1. SrLiAs (Pnma, No. 62): HSE06 calculated minimum direct band gap 1.69 eV